Calculations on Zr5VFe4 (space group #123) with DFT-r2SCAN yield an elastic constant C11 of 221 GPa, an elastic constant C12 of 55.7 GPa, an elastic constant C13 of 57.7 GPa, an elastic constant C33 of 218 GPa, an elastic constant C44 of 35.1 GPa and an elastic constant C66 of 48.0 GPa.
With DFT-r2SCAN, we obtain for Sc6Mg5Bi (space group #65) an elastic constant C11 of 115 GPa, an elastic constant C12 of -3.4 GPa, an elastic constant C13 of 50.2 GPa, an elastic constant C22 of 113 GPa, an elastic constant C23 of 48.8 GPa and an elastic constant C33 of 70.3 GPa.
With DFT-r2SCAN, we obtain for CuNbTe2 (space group P21/m) an elastic constant C46 of 5.2 GPa.
With r2SCAN+rVV10, we obtain for Cu2GaAlTe4 (space group #121) an elastic constant C11 of 81.3 GPa, an elastic constant C12 of 47.6 GPa, an elastic constant C13 of 46.9 GPa, an elastic constant C33 of 82.5 GPa, an elastic constant C44 of 36.9 GPa and an elastic constant C66 of 37.4 GPa.
With DFT-r2SCAN, we obtain for FeNi2Rh (space group #123) an elastic constant C11 of 295 GPa, an elastic constant C12 of 199 GPa, an elastic constant C13 of 166 GPa, an elastic constant C33 of 313 GPa, an elastic constant C44 of 141 GPa and an elastic constant C66 of 164 GPa.
Calculations on Ba3In4Ge2 (space group #12) with DFT-r2SCAN yield an elastic constant C11 of 61.7 GPa, an elastic constant C12 of 23.4 GPa, an elastic constant C13 of 15.6 GPa, an elastic constant C22 of 80.8 GPa, an elastic constant C23 of 20.1 GPa and an elastic constant C33 of 79.9 GPa.
Calculations on Ag2Ga2Te3S (space group #5) with r2SCAN+rVV10 yield an elastic constant C11 of 76.8 GPa, an elastic constant C12 of 45.1 GPa, an elastic constant C13 of 32.9 GPa, an elastic constant C22 of 72.2 GPa, an elastic constant C23 of 43.1 GPa and an elastic constant C33 of 60.6 GPa.
With DFT-r2SCAN, we obtain for CaFe2O4-type calcium gallate an elastic constant C11 of 310 GPa, an elastic constant C12 of 98.2 GPa, an elastic constant C13 of 126 GPa, an elastic constant C22 of 373 GPa, an elastic constant C23 of 125 GPa and an elastic constant C33 of 332 GPa.
With r2SCAN+rVV10, we obtain for ZnInGaTeSe3 (space group #1) an elastic constant C24 of -4.4 GPa, an elastic constant C25 of -0.2 GPa, an elastic constant C26 of 1.9 GPa, an elastic constant C34 of -3.6 GPa, an elastic constant C35 of -3.6 GPa and an elastic constant C36 of -0.6 GPa.
Calculations on MnGeTe4 (space group #10) with r2SCAN+rVV10 yield an elastic constant C11 of 36.6 GPa, an elastic constant C12 of 26.8 GPa, an elastic constant C13 of 23.5 GPa, an elastic constant C22 of 61.5 GPa, an elastic constant C23 of 32.6 GPa and an elastic constant C33 of 71.8 GPa.
With DFT-r2SCAN, we obtain for LaCr6S8 (space group #148) an elastic constant C11 of 105 GPa, an elastic constant C12 of 30.7 GPa, an elastic constant C13 of 47.0 GPa, an elastic constant C33 of 167 GPa, an elastic constant C44 of 38.5 GPa and an elastic constant C14 of 10.0 GPa.
Calculations on sodium ferrate(IV) (space group #2) with r2SCAN+U yield an elastic constant C11 of 118 GPa, an elastic constant C12 of 36.0 GPa, an elastic constant C13 of 30.8 GPa, an elastic constant C22 of 114 GPa, an elastic constant C23 of 38.2 GPa and an elastic constant C33 of 89.4 GPa.
Calculations on Sr2RhPdAl4 (space group #38) with DFT-r2SCAN yield an elastic constant C44 of 25.8 GPa, an elastic constant C55 of 28.0 GPa and an elastic constant C66 of 58.9 GPa.
Calculations on MgPd3As (space group #12) with DFT-r2SCAN yield an elastic constant C11 of 185 GPa, an elastic constant C12 of 111 GPa, an elastic constant C13 of 87.4 GPa, an elastic constant C22 of 169 GPa, an elastic constant C23 of 102 GPa and an elastic constant C33 of 160 GPa.
With r2SCAN+rVV10, we obtain for C15H10CsNO5 (space group #4) an elastic constant C46 of -1.5 GPa.
With DFT-r2SCAN, we obtain for strontium metaborate (space group #14) an elastic constant C11 of 173 GPa, an elastic constant C12 of 76.1 GPa, an elastic constant C13 of 73.7 GPa, an elastic constant C22 of 260 GPa, an elastic constant C23 of 59.3 GPa and an elastic constant C33 of 247 GPa.
Calculations on Li3CuB3O7 (space group #2) with DFT-r2SCAN yield an elastic constant C45 of 13.1 GPa, an elastic constant C46 of -4.3 GPa and an elastic constant C56 of -2.2 GPa.
With DFT-r2SCAN, we obtain for Ag2PdP2O7 (space group C2/c) an elastic constant C46 of -4.0 GPa.
Calculations on BaCo2S3 (space group #63) with DFT-r2SCAN yield an elastic constant C44 of 15.9 GPa, an elastic constant C55 of 20.6 GPa and an elastic constant C66 of 11.3 GPa.
With DFT-r2SCAN, we obtain for Ca2Pd2Al3 (space group #12) an elastic constant C11 of 86.9 GPa, an elastic constant C12 of 41.1 GPa, an elastic constant C13 of 33.1 GPa, an elastic constant C22 of 142 GPa, an elastic constant C23 of 66.5 GPa and an elastic constant C33 of 146 GPa.
Calculations on Y4RuPt (space group #15) with DFT-r2SCAN yield an elastic constant C11 of 91.0 GPa, an elastic constant C12 of 45.7 GPa, an elastic constant C13 of 49.1 GPa, an elastic constant C22 of 94.2 GPa, an elastic constant C23 of 41.1 GPa and an elastic constant C33 of 113 GPa.
Calculations on AuInCr4S8 (space group F-43m) with DFT-r2SCAN yield an elastic constant C11 of 130 GPa, an elastic constant C12 of 75.0 GPa and an elastic constant C44 of 44.9 GPa.
With r2SCAN+U+rVV10, we obtain for K3TiCl6 (space group P21/c) an elastic constant C44 of 12.9 GPa, an elastic constant C55 of 10.4 GPa, an elastic constant C66 of 9.3 GPa, an elastic constant C15 of -0.9 GPa, an elastic constant C25 of -0.2 GPa and an elastic constant C35 of 0.3 GPa.
Calculations on Pt3CuGa (space group #15) with DFT-r2SCAN yield an elastic constant C11 of 312 GPa, an elastic constant C12 of 194 GPa, an elastic constant C13 of 151 GPa, an elastic constant C22 of 273 GPa, an elastic constant C23 of 182 GPa and an elastic constant C33 of 333 GPa.